DFT results

SrFe2As2 (space group I4/mmm) by DFT-r2SCAN → density ρ 5.80 g/cm3, cohesion energy 4.02 eV atom⁻¹, DOS at E_F 0.083 per eV per atom [experiment: density = 6.098 g/cm³ (ThCr2Si2 type, single crystal, 250 K, single-crystal x-ray diffraction)]
HTT NiLa2O4 by DFT-r2SCAN → density ρ 7.09 g/cm3, signed distance to the hull of all other phases (positive above) -1 meV/atom, cohesion energy 6.38 eV atom⁻¹ [experiment: NiLa2O4 (Fmmm): density = 7.02 g/cm³ (powder, 298 K, from literature cell parameters, X-ray density)]
manganese iron platinum nitride (MnFe6PtN2) (space group I4/mmm, tetragonal) by DFT-r2SCAN → density ρ 9.00 g/cm3, signed distance to the hull of all other phases (positive above) 32 meV/atom, cohesion energy 4.86 eV atom⁻¹, DOS at E_F 0.43 per eV per atom
inverse Heusler SnNiMn2 by DFT-r2SCAN → density ρ 8.04 g/cm3, signed distance to the hull of all other phases (positive above) 58 meV/atom, cohesion energy 3.71 eV atom⁻¹, DOS at E_F 0.57 per eV per atom